Calculated properties

Q: What does DFT-r2SCAN give for the (111) surface plane of cubic boron nitride (BN) (F-43m) (18.8 Å slab with stepped termination, surface cell a = 5.11 Å, b = 5.11 Å, γ = 60°, one of its two surfaces, B site at depth 1.75 Å from the outermost atom) (remark: may depend on the slab's thickness; the slab has begun to turn into another phase)?
A: The partial charge from Bader analysis is 2.23 e and the minimum B-N distance is 1.562 Å.

Task: estimate the DFT-r2SCAN result for the (110) surface plane of cubic barium stannate (BaSnO3) (Pm-3m) (cubic perovskite, 17.5 Å slab, stepped surface, 5.84 × 8.27 Å surface cell, Ba atom 0.99 Å below the outermost atom) (remark: may depend on the slab's thickness).
Answer: partial charge from Bader analysis 1.59 e and minimum Ba-O distance 2.619 Å

Q: What does DFT-r2SCAN give for the (10-11) surface plane of rhombohedral lithium niobate (LiNbO3) (R3c) (LiNbO3 structure type, stepped 16.9 Å slab, surface cell 5.50 Å × 9.11 Å, γ = 94°, on one slab face, the Nb site 1.35 Å beneath the outermost atom) (remark: may depend on the slab's thickness; the slab may have begun to change phase, so it may depend on the thickness)?
A: The partial charge from Bader analysis is 2.73 e and the minimum Nb-O distance is 1.703 Å.

Task: estimate the DFT-r2SCAN result for the (11-20) surface of Bi (R-3m) (A7 structure, 15.9 Å slab, with a stepped cut in a cell of 7.85 × 8.69 Å at 108°, for the Bi atom 1.77 Å below the outermost atom) (remark: may depend on the slab's thickness).
Answer: partial charge from Bader analysis 0.01 e and nearest-neighbor Bi-Bi distance 3.022 Å